DFT results

r²SCAN-D4//PBE0-D3(BJ) gives the gas-phase reaction WO2F2 + NH3 → WO2F(NH2) + HF (remark: not checked against measurements) a ΔH_298K for the reaction of 38.9 kJ/mol.

r²SCAN-D4//PBE0-D3(BJ) gives the gas-phase reaction IrCp(CO)2 + H2 → IrH(CO)2 + CpH (remark: not checked against measurements) a ΔH_298K for the reaction of 201.2 kJ/mol.

CCSD(T)//PBE0-D3(BJ) predicts that the gas-phase reaction Y(OtBu)3 + NH3 → Y(NH2)(OtBu)2 + tBuOH (remark: not checked against measurements) has a ΔH_298K for the reaction of 84.3 kJ/mol.

RPBE//PBE0-D3(BJ) gives the gas-phase reaction CH2NCCH → CHCNCH + H a ΔH_298K of reaction of 383.3 kJ/mol.